At the scalar-relativistic r2SCAN level, the isolated neutral Na–Te diatomic system (lowest electronic state located, positive if the negative end points away from Te) shows a μ(R = 0.7 Å) of 0.85 D, a μ(R = 0.8 Å) of -0.44 D, a μ(R = 0.9 Å) of -0.83 D, a μ(R = 1 Å) of -1.45 D, a μ(R = 1.1 Å) of -1.96 D and a μ(R = 1.2 Å) of -2.39 D.